Simulation summary

compound  space group  case  functional  result
TiSi5C6  P3m1, trigonal  substitutional P impurity at the Si site (site 1 of 5), 6.67% P substitution  DFT-PBEsol  lattice parameter a 3.101 angstrom; unit-cell parameter c 15.44 angstrom; average of the 4 shortest interatomic distances from the doping site 1.827 angstrom; relative change in volume per atom -0.372 %
Al3N2As  Imm2, orthorhombic  -  DFT-PBE  lattice parameter a 3.299 angstrom; b lattice parameter 10.35 angstrom; unit-cell parameter c 4.825 angstrom